Computed values

compound  space group  system  theory  remark  result
clean zb ZnS(110) slab  -  etch step *ZnF + HF(g) → *ZnF-F + H (on 1 S) (HF splitting its H-F bond; once the site has reacted with 1 HF), 1.22 nm² cell  rev-vdW-DF2//r2SCAN+rVV10  not checked against measurements; a barrierless path may exist; a higher saddle may lie on the way; the saddle covers only a later part of the step; the saddle covers only part of the step  backward reaction barrier 0.27 eV
layered hexagonal (held flat) Zn0.67Mg0.33O with In on 8.33% of the cation sites and compensating vacancies on 4.17% of the cation sites  -  stress-free, one quasi-random Zn26Mg16In4O48 cell  GGA-PBEsol  not checked against measurements  unit-cell parameter a 3.481 angstrom; lattice parameter c 4.374 angstrom
α-cristobalite SiO$_{2}$(101) slab with 4.9 single Si–OH groups per square nanometer of surface  -  reaction O-SiH3* + AcOH → O-SiH2(OAc)* + H2 (co-reactant's ligand exchange; following O-H* + SiH3(NiPr2) → O-SiH3* + HNiPr2; the grafted Si is bonded to one O of the surface), 1.63 nm² cell  transition-state theory on rev-vdW-DF2//r2SCAN+rVV10  r2SCAN+rVV10 missed its lab check on barriers  log10 of the reaction rate per free site (s⁻¹) from the gas phase at 1 Torr and 100 °C -3.8; log10 of the reaction rate per free site (s⁻¹) from the gas phase at 1 Torr and 200 °C -3.1; log10 of the reaction rate per free site (s⁻¹) from the gas phase at 1 Torr and 300 °C -2.6; log10 of the reaction rate per free site (s⁻¹) from the gas phase at 1 Torr and 400 °C -2.3; base-10 log of the elementary-step rate constant, in s⁻¹, from the adsorbed initial state at 100 °C -2.1; base-10 log of the elementary-step rate constant, in s⁻¹, from the adsorbed initial state at 200 °C 0.7
rupture of the silicon–oxygen bond of the low-k organosilicate model compound Si(CH$_{3}$)F$_{2}$-OSiH$_{3}$ by HF in an aqueous medium  -  3 further explicit waters, etchant at 1 mol/L, associative path  DLPNO-CCSD(T)/CBS//B3LYP-D4 plus ωB97M-V/SMD solvation  this method missed its lab check  G(product complex) − G(separated reactants) at 25 °C 32.8 kJ mol⁻¹
intermediate complex in the ligand exchange IrHF$_{5}$ + BH$_{3}$ → IrH$_{2}$F$_{4}$ + BH$_{2}$F in the gas phase  -  quartet, whose only reacting bonds are the old B-H and the new B-F  ωB97X-D3(BJ)  -  ΔS with respect to the free reactants at 298 K and 1 bar -110.9 J/(mol K); sum of Hirshfeld atomic charges Σq over the fragment from reactant 1 -0.22 e; N$_{α}$ − N$_{β}$ on the first reactant fragment 2.09
zinc-blende GaAs  F-43m  O on As's site next to Si on Ga's site, charge +1, spin 1/2, about C1 symmetry, nucleus: As with 4 Ga at 2.44 to 2.46 Å, 2.46 Å from the atom with the most spin  HSE  this charge is never the stable one; the isotropic part lacks core polarization; in a test radical the isotropic part was over 25% off the all-electron value  arsenic-75 hyperfine tensor eigenvalue with the smallest absolute value 64.8 MHz; intermediate-magnitude principal value of the ⁷⁵As hyperfine tensor 69.4 MHz; principal HFCC A(⁷⁵As), greatest in magnitude 116 MHz
In$_{2}$O$_{3}$ with an amorphous structure  -  In atom (bonded to 5 O; 3.25 Å from the defect) at interstitial H (charge -1; as a hydroxyl; nearest metals In at 2.5 Å, In at 2.6 Å, In at 2.6 Å, In at 2.7 Å and In at 3.0 Å)  r²SCAN  not checked against measurements; a learned potential made the glass; it may ionize in a larger cell; metals trap two of the electrons, and in HSE06 such forms are almost never as stable as charge +1; includes a lasting rearrangement of the glass; without the cell's charged background, about 0.2 eV higher per unit of positive charge; with the core hole its sign may differ  initial-state contribution to the In 1s binding energy shift from the average over In atoms in the defect-free film 0.25 eV; initial-state In 1s core-level shift (CLS) from the same atom's binding energy in the pristine structure 0.14 eV
W diffusion along the (10-13)[1-210] symmetric tilt grain boundary in hcp Ru  -  -  GGA-PBEsol  the same calculation in r2SCAN missed its lab check  segregation energy relative to the most stable site in bulk Ru (negative = favourable) -0.31 eV
GaN  P6$_{3}$mc  interstitial Ni at the threading edge (a-type) dislocation, Burgers vector 1/3⟨11-20⟩, line along [0001], glide plane (1-100), core structure: 8 ring, one defect per 10.4 Å of line  dielectric-dependent r2SCAN hybrid on r2SCAN geometries  the same calculation in r2SCAN missed its lab check in Si; the clean core has a lower form, which was corrected for; the core shifts or is rebuilt, so it depends on the defects' spacing  dislocation binding energy of the defect with charge +1, positive if attractive 4.64 eV
P42/nmc tetragonal ZrO$_{2}$ containing 3.12% germanium and 3.12% titanium on the metal sites  -  stress-free, one quasi-random Zr30GeTiO64 cell  HSE06 on r2SCAN+rVV10 geometries  the same calculation in r2SCAN+rVV10 missed its lab check  ΔE relative to the polar Pca2_1 phase 1.3 meV per formula unit
normally bonded Si-N pair near the polar-face 4H-SiC/nitrided SiO$_{2}$ interface  -  0.3 Å into the amorphous SiO2 from interface 1, the Si face, (0001), of 4H-SiC against nitrided SiO2, total charge 0, reaction: among the atoms of Si-N + HCl, a step that breaks Si-C and Cl-H and forms Si-Cl, Si-C and N-H  RPBE  one path at one site in one model; the reactants have a lower arrangement; not checked against measurements  initial-state energy relative to the isolated neutral site and gas-phase HCl 2.93 eV
VSi$_{2}$  P6$_{2}$22  O interstitial defect, most stable site, O taken from H2O with release of H2  RPBE on rescaled r2SCAN geometries  not checked against measurements  dissolution energy neglecting zero-point vibrations 2.93 eV; ZPE-corrected solution energy (ZPE from r2SCAN) 2.75 eV
amorphous Ga-Zn mixed oxide with a molar Ga-to-Zn ratio of 1:2  -  O atom (neighbours Ga at 1.83 Å (which has 4 O), Zn at 1.92 Å (3 O), Zn at 2.03 Å (4 O); 2.67 Å from the defect) at an O vacancy holding one H (charge -1; as H on metal; the missing O was bonded to 1 Ga and 3 Zn; nearest metals Zn at 1.3 Å, Ga at 1.7 Å, Zn at 2.0 Å, Zn at 2.1 Å and Zn at 3.2 Å)  HSE06 on r2SCAN geometries  such values missed their lab check; a learned potential made the glass; it may ionize in a larger cell; metals trap two of the electrons, and in HSE06 such forms are almost never as stable as charge +1  ¹⁷O quadrupolar coupling constant C_Q 4.33 MHz; asymmetry parameter η of the electric field gradient tensor 0.31
La impurity at the Sigma 3 (111) symmetric tilt boundary about [1-10] in bcc Mo  -  one solute atom per 0.69 nm²  r²SCAN  only its sign was checked against measurements  Rice-Wang embrittlement energy per solute atom, signed negative for embrittlers and positive for cohesion enhancers, solute not redistributed after cleavage -1.20 eV; change in work of separation per area, solute retained at the site exposed by cleavage -0.28 J/m^2
2H-MoSe$_{2}$:Br (P63/mmc, [Br] = 6.7×10²⁰ cm⁻³, 2.08% of Se sites)  -  bulk layered crystal, periodic array of neutral dopants, at the undoped r2SCAN+rVV10 lattice, no spin-orbit coupling  r2SCAN on r2SCAN+rVV10 geometries  not checked against measurements  doping-induced energy shift of the bottom level of the split CB edge manifold -0.128 eV; CB-edge spectral weight in the lowest split level 43 %; shift of the second-lowest split CBM level upon doping -0.016 eV; spectral weight of the second-lowest sublevel of the split CBM 45 %
Pd diffusion along the Ir(111)/O-terminated α-quartz SiO$_{2}$(0001) coincidence interface  -  matched at 13:4 surface cells, rotated by 13.9°, SiO2 strained by -0.4% and -0.4%  RPBE  the same calculation in r2SCAN missed its lab check; an idealized interface  Pd–V pair migration energy along [-101] (Ir sites) 3.05 eV; Pd–V pair migration energy along [1-21] (Ir sites) 3.05 eV; energy barrier for Pd interstitial or interstitialcy migration along [-101] 1.74 eV; energy barrier for Pd interstitial or interstitialcy migration along [1-21] 1.74 eV
interstitial H in amorphous In-Sn oxide (In:Sn = 9:1)  -  153-atom sample no. 3  r2SCAN + transition-state theory  a learned potential made the glass; not checked against measurements  D$_{H}$/D$_{D}$ at 100 °C 2.1; D$_{H}$/D$_{D}$ at 200 °C 1.9; D$_{H}$/D$_{D}$ at 300 °C 1.7; D$_{H}$/D$_{D}$ at 400 °C 1.6
Eu-doped polar orthorhombic ZrO$_{2}$ (Pca2₁) with Eu on 6.25% of cation sites and charge-compensating vacancies on 1.56% of O sites  -  stress-free, one quasi-random Zr30Eu2O63 cell, uniform polarization reversal through the tetragonal structure  HSE06 on r2SCAN+rVV10 geometries  4f levels left out  calculated bandgap energy (at the transition state) 5.3 eV
short-circuited Mo(110)/wurtzite Al$_{0.67}$Sc$_{0.33}$N(0001)/Mo(110) capacitor  -  8 cation planes thick, ordered alloy with zigzag chains of the rarer cation, bcc Mo strained to fit the film, abrupt single-domain model, with 1/3 N removed for each outermost cation at its top interface, at the bottom electrode  r2SCAN+rVV10  this method missed its lab check; includes any change in the interface's bonding  change in electron Schottky barrier height on polarization reversal (P away from minus toward the electrode) -0.37 eV; effective screening length of the metal–ferroelectric interface -0.015 angstrom
O vacancy in the interfacial region of orthorhombic HfO$_{2}$(100) on amorphous SiO$_{2}$  -  1.8 Å into the orthorhombic HfO2 from interface 1, total charge +1, reaction: H in the O vacancy → the vacancy + H on a nearby anion  r2SCAN + harmonic transition-state theory  one path at one site in one model; only H's modes are counted, with one too many at the saddle; no tunnelling; not checked against measurements  k$_{H}$/k$_{D}$ for the forward reaction at 125 °C 0.8; k$_{H}$/k$_{D}$ for the forward reaction at 400 °C 0.9; ratio of reverse rate constants for H and D, k$_{r}$(H)/k$_{r}$(D), at 125 °C 2.3; ratio of reverse rate constants for H and D, k$_{r}$(H)/k$_{r}$(D), at 400 °C 1.6
rutile GeO$_{2}$  -  substitutional Zn on the Ge site, charge -1, spin 1/2, about D2h symmetry, nucleus: O with 2 Ge at 1.84 to 1.87 Å and 1 Zn at 1.95 Å, 1.95 Å from the atom with the most spin, mean of 4 alike  r2SCAN on HSE06 geometries  -  electric quadrupole interaction constant eQV_zz/h of O-17 8.37 MHz; net spin within the atom's Voronoi cell 0.155 electrons
amorphous In-Ga mixed oxide with a molar In-to-Ga ratio of 3:1  -  In atom (bonded to 6 O; 3.93 Å from the defect) at an O vacancy (charge +2; the missing O was bonded to 3 In and 1 Ga; nearest metals In at 2.0 Å, In at 2.0 Å, Ga at 2.2 Å, In at 2.6 Å and Ga at 3.7 Å)  HSE06 on r2SCAN geometries  such values missed their lab check, which had only other elements; a learned potential made the glass  C_Q (e²qQ/h) of ¹¹⁵In 144 MHz
amorphous-phase Zr$_{2}$Al$_{2}$O$_{7}$  -  reaction Zr-O + HBr → Zr-Br + H-O of one molecule with one Zr-O bond, at one 2.17 Å bond picked as typical, with the attacked Zr bonded to 8 O, and the leaving O to 1 Al and 2 Zr at angles of 97° and 112° to the bond  r2SCAN+rVV10  this method missed its lab check on reaction energies; a learned potential made the glass; other bonds change too; the search is unsure in glasses with a metal; the molecule splits at another bond first; the attacked bond doesn't fully break  ΔG of reaction at 25 °C, 1 bar per gas 3.00 eV; ΔG of reaction at 400 °C, 1 bar per gas 3.64 eV; ΔG of reaction at 900 °C, 1 bar per gas 4.47 eV
the gas-phase ion-pair formation e⁻ + Pt(CO)3(py) → Pt(CO)3⁻ + pyridine⁺ + e⁻  -  py: pyridine  ωB97M-V//ωB97X-D3(BJ)  not checked against measurements  thermochemical threshold at 0 K 8.29 eV
BCl$_{3}$ adsorbate on a fluorinated wz-ZnO(0001) slab with 5.6 bridging F per nm²  -  coverage 0.92 per nm², intact  RPBE-D3//r2SCAN+rVV10  not checked against measurements; the slab has an unscreened polarization field; a bond of the surface opens  electronic adsorption energy ΔE$_{ads}$, exothermic negative -1.83 eV
WF$_{6}$ on TiN(111) capped by 1 ML F in the N lattice sites of the next layer  -  coverage 1.08 per nm², intact  r2SCAN+rVV10  an idealized termination  closest-contact distance between adsorbate W and surface F atoms not bonded to each other 3.43 angstrom; largest adsorption-induced change in W-F bond length 0.020 angstrom
(0001) face of beta-Si$_{3}$N$_{4}$ carrying 6.0 NH$_{2}$ sites and 6.0 NH sites per nm²  -  band of the N-H stretch of NH bonded to two Si (one mode per cell) at the reacting site after the step N-H* + Hf(OMe)4 → N-Hf(OMe)3* + MeOH, 1.5 nm² cell  GGA-PBEsol  not checked against measurements; the product may have lower forms; rough, from few k-points  integrated IR absorption intensity per cell, summed over both in-plane polarisations 35 km/mol
interfacial N dangling bond backed by two Si and one Ga, with F added, in Si$_{3}$N$_{4}$ on the polar faces of GaN  -  1.4 Å into the amorphous Si3N4 from interface 1, the Ga face, (0001), of GaN against Si3N4  HSE  one site in one model; shallow levels aren't counted; a lower structure may be missing  q (E$_{VBM}$ ≤ E$_{F}$ ≤ E$_{CBM}$, GaN) 0.00 e
TaN  P-62m  Pt diffusing by the vacancy mechanism, on Ta's site, paired with a vacancy of Ta  r²SCAN  -  Q$_{B}$(Pt, TS) from Bader charge analysis -0.34 e; magnetic moment of Pt at the transition state 0.01 μB; saddle-point relaxation volume 7.6 Å^3; d$_{min}$(Pt-N) at the TS 1.99 angstrom
a Si dangling bond (backed by two Si and one Ge) with N in place of the Si near the interface of SiO2 on Si0.75Ge0.25(110) strained to Si  -  0.9 Å into the Si0.75Ge0.25 from interface 2  HSE  one site in one model; shallow levels aren't counted  q (E$_{VBM}$ ≤ E$_{F}$ ≤ E$_{CBM}$, Si$_{0.75}$Ge$_{0.25}$) 0.00 e
bare monoclinic HfO2(-111)  -  C atom (bonded to 3 H and N; C-N 1.45 Å; one of 7 alike) of intact adsorbed Zr(NMe2)4, coverage 0.76 per nm²  HSE06 ΔSCF on r2SCAN+rVV10 geometries  its lab check passed, but had no case like this  C 1s binding energy (referenced to the vacuum level of the adsorbate-free surface, calibrated to one measured line) 290.59 eV
amorphous Ga-Zn mixed oxide with a molar Ga-to-Zn ratio of 5:1  -  Ga atom (bonded to 5 O; 3.49 Å from the defect) at interstitial H (charge -1; as H on metal; nearest metals Zn at 1.7 Å, Ga at 1.7 Å, Zn at 2.8 Å, Ga at 3.1 Å and Ga at 3.1 Å)  r²SCAN  not checked against measurements; a learned potential made the glass; usually not the lowest form at this charge; without the cell's charged background, about 0.2 eV higher per unit of positive charge; with the core hole its sign may differ  initial-state contribution to the Ga 1s binding energy shift from the average over Ga atoms in the defect-free film -0.26 eV; initial-state Ga 1s core-level shift (CLS) from the same atom's binding energy in the pristine structure -0.31 eV